With DFT (r2SCAN), we obtain for the tetragonal GdNbO4(101) surface (outermost layer GdO, subsurface O) a local moment on the gadolinium atoms nearest the surface of 6.80 μB.

With DFT (r2SCAN), we obtain for the (10-10) surface of MnNiP (P-62m) (ending in Mn over P) a local moment on the manganese atoms nearest the surface of 3.81 μB.

With DFT (r2SCAN), we obtain for the (100) face of güggenite (Cu2MgO3) (outermost layer Cu2MgO3, subsurface Cu2MgO3) a local moment on the copper atoms nearest the surface of 0.49 μB.

Calculations on the ScMnAsO(102) surface (No. 129) (outermost layer MnO, subsurface As) with DFT (r2SCAN) yield a local moment on the manganese atoms nearest the surface of 4.00 μB.

Calculations on the BaCoF5(100) surface (No. 19) (outermost layer F, subsurface F (out of CoF), Ba, Co (out of CoF) and F) with r2SCAN+U yield a local moment on the cobalt atoms nearest the surface of 2.98 μB.

With DFT (r2SCAN), we obtain for the Gd2WO6(001) surface (No. 19) (outermost layer O, subsurface O, O and W) a local moment on the gadolinium atoms nearest the surface of 6.75 μB.

With r2SCAN+U, we obtain for the Zn2Fe(PO4)2·4H2O(10-1) surface (No. 14) (outermost layer H, subsurface half a layer of H and H) a local moment on the iron atoms nearest the surface of 3.50 μB.

With DFT (r2SCAN), we obtain for the La2NiIrO6(010) surface (No. 14) (outermost layer half a layer of O, subsurface half a layer of O and La) a local moment on the nickel atoms nearest the surface of 1.40 μB and a local moment on the iridium atoms nearest the surface of 0.69 μB.